heavily beryllium-doped germanium (Fd-3m, 3.12% of sites substituted, 1.4×10²¹ cm⁻³), periodic array of neutral dopants, at the undoped r2SCAN lattice, site symmetry -43m
functional: r2SCAN meta-GGA
remark: not checked against measurements
mean bond distance between the beryllium atom and its first neighbours: 2.272 Å
deviation of the beryllium position from the ideal site: 0.00 Å
average first-nearest-neighbor (1NN) distance at the host site prior to substitution: 2.458 Å

P-4m2 phase of InAlP2 in which beryllium substitutes for 12.5% of the aluminum atoms (1.4×10²¹ dopants per cm³), ordered alloy, periodic array of neutral dopants, at the undoped r2SCAN lattice, site symmetry -42m
functional: r2SCAN meta-GGA
remark: not checked against measurements
mean bond distance between the beryllium atom and its first neighbours: 2.255 Å
deviation of the beryllium position from the ideal site: 0.00 Å
average first-nearest-neighbor (1NN) distance at the host site prior to substitution: 2.389 Å